When Sr3Al2Si4 (C2/m) is calculated with r2SCAN, the stiffness coefficient c11 is 75.2 GPa, the stiffness coefficient c12 is 49.1 GPa, the stiffness coefficient c13 is 23.2 GPa, the stiffness coefficient c22 is 131 GPa, the stiffness coefficient c23 is 15.9 GPa and the stiffness coefficient c33 is 125 GPa.
We ran r2SCAN on CsPdH3 (P6_3/mmc, hexagonal) and found that its R at λ = 450 nm is 40 %, its R at λ = 550 nm is 39 %, its R at λ = 633 nm is 39 % and its R at λ = 650 nm is 39 %.
We ran r2SCAN+SOC on C6H2Ag2N2O4 (P4_3, tetragonal) and found that its SOC-induced valence-band spin splitting is 10 meV, its linear spin-splitting coefficient for holes is 0.10 eV Å and its conduction-electron spin splitting is 0.00 meV.
When Sc2CoAs (P2_1/m, monoclinic) is calculated with r2SCAN, the ħω_p is 1.68 eV, the Fermi velocity v_F (rms) is 2.63 ×10⁵ m/s, the figure of merit ρ_0λ is 47.9 ×10⁻¹⁶ Ω m², the lowest Drude plasma frequency is 0.62 eV, the largest principal plasma frequency is 2.40 eV and the ρ_0λ along the best axis is 24.8 ×10⁻¹⁶ Ω m².
We ran r2SCAN on BaMg3GeN4 (Cm, monoclinic) and found that its bulk modulus B is 113 GPa.
We ran r2SCAN+rVV10 on Pb2TeS (R-3m) and found that its electron effective mass for density of states calculations is 0.36 mₑ, its conduction-band effective DOS at room temperature is 5.4e+18 cm^-3, its gap to the next-higher conduction band is 0.96 eV, its effective mass of a hole (m*_h) is 0.16 mₑ, its effective hole mass for density of states calculations is 0.28 mₑ and its effective valence band density of states (300 K) is 3.7e+18 cm^-3.
When HfGa (Pbcm, orthorhombic) is calculated with r2SCAN, the ε_2 at 3 eV excluding the intraband (Drude) term is 14 and the ε_2 at 5 eV excluding the intraband (Drude) term is 11.
When LaPdCuAl5 (Imm2, orthorhombic) is calculated with r2SCAN (remark: metallic, and in good metals electrons carry most of the heat), the electronic heat conductivity λ_e at room temperature by the Wiedemann–Franz–Lorenz law is 37 W/(m K), the K/μ is 1.69, the longitudinal wave speed c_L is 5.90 km/s, the shear wave velocity is 3.40 km/s, the v_m is 3.77 km/s, the T_D is 428 K and the minimum lattice thermal conductivity is 1.0 W/(m K).
When C12H12N2O3S (P-1, triclinic) is calculated with r2SCAN+rVV10, the bulk modulus B is 14 GPa.
We ran r2SCAN on EuScGe (I4/mmm, tetragonal) and found that its volume dependence of the magnetic moment, ∂ln m/∂ln V is 0.00 and its bulk modulus is 51.0 GPa.
We ran r2SCAN on Ag3O (P-31m, trigonal) and found that its elastic shear modulus is 31.4 GPa, its Young's modulus is 86.2 GPa, its ν is 0.37, its ρ is 9.25 g/cm3, its bulk modulus is 111 GPa and its universal anisotropic index is 1.9.
When Ba3Sc2PuO9 (P-3m1, trigonal) is calculated with r2SCAN, the electron effective mass for density of states calculations is 18 mₑ, the conduction-band effective DOS at room temperature is 1.9e+21 cm^-3, the E(next same-spin CB) − E(lowest CB) is 0.00 eV, the separation between the spin-up and spin-down conduction band minima is 0.60 eV, the effective mass of a hole (m*_h) is 3.1 mₑ and the effective hole mass for density of states calculations is 2.0 mₑ.